DFT results

formula  symmetry  method  result
Ge1 Sb1 Te3  R-3, rhombohedral  r²SCAN+rVV10  modulus of rigidity 14.5 GPa; modulus of elasticity 36.6 GPa; Poisson's ratio 0.26; density 5.86 g/cc; bulk modulus 22.7 GPa; universal anisotropy index A^U 1.9
Ag1 Ir5 La8  I-4, tetragonal  r²SCAN  theoretical VBM–CBM gap 0.00 eV
C15H6F4Hg2N2O  P2_1, monoclinic  r²SCAN+rVV10  ΔE_hull 440 meV per atom; atomization energy per atom 5.06 eV/atom; density 3.16 g/cc; heat of formation with spin-orbit effects included -0.158 eV/atom
As4 Sb1 Sn3  Cmmm, orthorhombic  r²SCAN  C11 122 GPa; C12 28.5 GPa; C13 63.4 GPa; C22 160 GPa; C23 28.3 GPa; C33 122 GPa
Fe1 Ni3  Pnma, orthorhombic  r²SCAN  ρλ product along the least favorable axis 13.5 ×10⁻¹⁶ Ω m²; spin polarization of the current 77 %
Ag3 Cr2 O8  Cmce, orthorhombic  HSE06  max abs(m) in Ag atomic spheres 0.27 μ_B; max abs(m) in O atomic spheres 0.10 μ_B
Br6 Li1 Mn2 Tl1  C2/c, monoclinic  r²SCAN+U+rVV10  ΔE_hull 100 meV per atom; density 4.21 g/cc; heat of formation with spin-orbit effects included -1.184 eV/atom
C24H26N2O2Si2  P-1, triclinic  HSE06  theoretical direct gap Eg^dir 3.36 eV; theoretical band gap including spin-orbit coupling 3.15 eV
TlCoUSe3  Cmcm  HSE06  theoretical VBM–CBM gap 1.71 eV
Ag2 Bi1 Ga2  I4/mmm, tetragonal  r²SCAN  Bi-site Vzz -9.10 ×10²¹ V/m²; EFG asymmetry (Bi) 0.00; Bi NQCC (absolute value) 92.8 MHz; maximum bismuth nuclear quadrupole resonance (NQR) frequency 15.5 MHz
In1 Pt1 Sc2  P4/mmm, tetragonal  r²SCAN  C11 138 GPa; C12 70.3 GPa; C13 88.0 GPa; C33 87.6 GPa; C44 53.9 GPa; C66 51.7 GPa
Ru1 Y1  Pm-3m, cubic  r²SCAN  minimum yttrium–ruthenium bond distance d_min 2.94 Å